| Formula | Space group | Functional | Result | experiment |
|---|---|---|---|---|
| CaZn₂ | No. 194 | PBE | mass per unit volume 4.661 g/cm3; mean NN distance 2.899 Å; a-axis length 5.622 Å; unit cell dimension c 8.894 Å; mean Ca-site bond distance (CN = 16) 3.298 Å | - |
| Ag₂Ga₂TeSe₃ | No. 42 | PBEsol | mass per unit volume 5.837 g/cm3; mean NN distance 2.505 Å; a-axis length 7.999 Å; b 8.208 Å; unit cell dimension c 12.47 Å; mean Ga-site bond distance (CN = 4) 2.497 Å | - |
| Ga₅AlN₅Sb | No. 156 | PBEsol | mass per unit volume 5.764 g/cm3; mean NN distance 1.998 Å; a-axis length 3.159 Å; unit cell dimension c 18.91 Å; mean N-site bond distance (CN = 4) 1.938 Å | - |
| NaCl-type LaS | - | PBEsol | mass per unit volume 5.800 g/cm3; mean NN distance 2.903 Å; a-axis length 5.807 Å; mean S-site bond distance (CN = 6) 2.903 Å | density = 5.75 g/cm³ (cubic), a = 5.84 Å (rock-salt) |
| In₄PSb₃ | No. 8 | PBEsol | mass per unit volume 5.526 g/cm3; mean NN distance 2.690 Å; a-axis length 16.67 Å; b 4.485 Å; unit cell dimension c 7.767 Å; angle β between the conventional lattice vectors a and c 117.7 deg | - |
| K₂WCl₆ | No. 225 | LDA | mass per unit volume 3.784 g/cm3; mean NN distance 2.560 Å; a-axis length 9.410 Å; mean W-site bond distance (CN = 6) 2.341 Å | a = 9.88 Å (K2PtCl6 type) |
| Mn2AuZn | P4/mmm | PBE | mass per unit volume 10.19 g/cm3; mean NN distance 2.689 Å; a-axis length 3.230 Å; unit cell dimension c 5.812 Å; mean Au-site bond distance (CN = 14) 2.907 Å | - |
| TaZrN₂ | No. 187 | PBEsol | mass per unit volume 11.28 g/cm3; mean NN distance 2.213 Å; a-axis length 3.037 Å; unit cell dimension c 5.532 Å; mean Ta-site bond distance (CN = 6) 2.192 Å | - |